First-principles data

Task: estimate the HSE06 result for a cadmium-for-zirconium substitution (Cd_Zr) in baddeleyite (zirconia) (net spin moment: 0 μB for charge 0, 1 μB for charge -1) (remark: a lower electronic state was found; one charge is never the lowest (negative U); one vibration describes it poorly; such values missed their lab check).
Answer: S (q = 0, from the q = -1 geometry) 29, effective mode energy in charge state 0, one-dimensional 0/-1 configuration coordinate 87 meV and effective mode energy in charge state -1, one-dimensional 0/-1 configuration coordinate 29 meV

Task: estimate the HSE06 result for Si on Hf's site next to interstitial H in monoclinic HfO2 (space group P21/c) (net spin 0 μB at charge +1 and 1 μB at charge 0) (remark: one charge is never the lowest (negative U); one vibration describes it poorly; such values missed their lab check).
Answer: S (q = +1, from the q = 0 geometry) 53, effective mode energy in charge state +1, one-dimensional +1/0 configuration coordinate 54 meV and effective mode energy in charge state 0, one-dimensional +1/0 configuration coordinate 30 meV

Q: What does DD-r2SCAN give for As on O's site in bixbyite In2O3 (space group Ia-3) (net spin 0 μB at charge +5 and 1 μB at charge +4, in a metastable form at charge +5) (remark: it has rearranged away from the named sites; one charge is never the lowest (negative U); an unsure charge correction; one vibration describes it poorly; from an extrapolated curve; such values missed their lab check)?
A: The S (q = +4, from the q = +5 geometry) is 83.

Task: estimate the DD-r2SCAN result for the platinum interstitial (Pt_i) in alpha-alumina (net spin moment: 1 μB for charge +1, 0 μB for charge 0) (remark: one vibration describes it poorly; such values missed their lab check).
Answer: S (q = +1, from the q = 0 geometry) 68, effective mode energy in charge state +1, one-dimensional +1/0 configuration coordinate 26 meV, S (q = 0, from the q = +1 geometry) 72, effective mode energy in charge state 0, one-dimensional +1/0 configuration coordinate 26 meV, full width at half maximum of the emission band at 0 K for electron capture at charge +1 0.50 eV and emission bandwidth at 0 K for hole capture by a center of charge 0 0.50 eV